crystal & system & method & remark & axial ⁶³Cu hyperfine coupling b (A∥ = a + 2b) [MHz] \\
\hline
m-hafnia & Al incorporated on the Hf sublattice complexed with a Cu interstitial defect, charge +1, spin 1/2, about C1 symmetry, nucleus: Cu with 5 O at 1.90 to 2.30 Å, 1 Al at 2.49 Å and 1 Hf at 2.69 Å, part of the defect and with the most spin & DD-PBE0 on HSE06 geometries & transition-metal guests' couplings missed their lab check; the orbital term is left out, and may be large & -260 \\